{"formula": "amorphous SiO2 slab bearing 4.1 OH per square nanometer of surface", "case": "band of the wag of CH2 bonded to C and Si (mixed with the rock of CH3 bonded to C; one mode per cell) at the reacting site before the step O-H* + O-Si(nPr)Cl2* → (O)2Si(nPr)Cl* + HCl (earlier: Si(nPr)Cl3 binds at O-H and loses Cl as HCl), simulation cell of 1.5 nm²", "xc": "r²SCAN+rVV10", "remark": "not checked against measurements; one small patch, and a learned potential made the glass", "infrared intensity (per cell, field normal to the surface) [km/mol]": 1.0}
{"formula": "β-Si3N4(0001) functionalized with NH2 at 6.0/nm² and NH at 6.0/nm²", "case": "band of the scissor of NH2 bonded to Hf (mixed with the scissor of NH2 bonded to Hf and Si; scissor of NH2 bonded to Si; 2 modes per cell) at the reacting site before the step N-HfCl(NH2)2* + NH3 → N-Hf(NH2)3* + HCl (earlier: HfCl4 binds at N-H and loses Cl as HCl, then NH3 replaces the grafted group's Cl with NH2, releasing HCl (twice)), simulation cell of 1.5 nm²", "xc": "GGA-PBEsol", "remark": "not checked against measurements; rough, from few k-points", "infrared intensity (per cell, summed over both in-plane directions) [km/mol]": 33}